First-principles data

## β1-ThK₂F₆
r2SCAN+rVV10 results
EFG asymmetry parameter η at K: 0.00
CQ(³⁹K): 3.03 MHz